DFT results

the reaction Ru(acac)3(g) + 15/2 H2(g) → Ru(s) + 6 CO(g) + 9 CH4(g) (acac: acetylacetonate) was studied in RPBE//rev-vdW-DF2 (remark: this method missed its lab check, putting depositions too far uphill), where its reaction energy (electronic) equals -3.66 eV, its ΔG at 200 °C with each gas at 1 bar equals -8.69 eV, its ΔG at 300 °C with each gas at 1 bar equals -9.81 eV and its ΔG at 400 °C with each gas at 1 bar equals -10.88 eV. the reaction Ir(EtCp)(CO)2(g) + 1/2 H2O2(g) → Ir(s) + cyclo[C(CHCH3)CHCHCHCH](g) + 2 CO(g) + H2O(g) was studied in rev-vdW-DF2 (remark: this method missed its lab check, putting depositions too far uphill), where its reaction energy (electronic) equals 0.65 eV, its ΔG at 200 °C with each gas at 1 bar equals -1.34 eV, its ΔG at 300 °C with each gas at 1 bar equals -1.72 eV and its ΔG at 400 °C with each gas at 1 bar equals -2.09 eV. Within rev-vdW-DF2, the reaction MoO2Cl2(g) + 4 BH3(g) → Mo(s) + 2 BH2Cl(g) + 2 BH2OH(g) + H2(g) (remark: this method missed its lab check, putting depositions too far uphill) is found to have a reaction energy (electronic) of -4.28 eV, a ΔG at 200 °C with each gas at 1 bar of -4.02 eV, a ΔG at 300 °C with each gas at 1 bar of -4.02 eV and a ΔG at 400 °C with each gas at 1 bar of -4.01 eV. Within rev-vdW-DF2, the reaction Rh(Me-amd)(CO)2(g) + 3 O2(g) → Rh(s) + 4 CO2(g) + 2 HCN(g) + 7/2 H2(g) (Me-amd: N,N'-dimethylacetamidinate) (remark: this method missed its lab check, putting depositions too far uphill) is found to have a reaction energy (electronic) of -9.36 eV, a ΔG at 200 °C with each gas at 1 bar of -13.29 eV, a ΔG at 300 °C with each gas at 1 bar of -13.95 eV and a ΔG at 400 °C with each gas at 1 bar of -14.62 eV.